First-principles data

| Compound | System | Theory | Share of the mode's kinetic energy (on the defect's B) | Share of the mode's kinetic energy (on the defect's C) | Angle of the motion from the c axis (for the defect's B) [degrees] |
|---|---|---|---|---|---|
| 4H-SiC | C-B pair ($\mathrm{C_{i}}$–$\mathrm{B_{Si}}$), 4H polytype, charge -1, Cs symmetry, local vibrational mode: the highest of 3, shared by the defect's B and C | r2SCAN meta-GGA | 0.50 | 0.48 | 67 |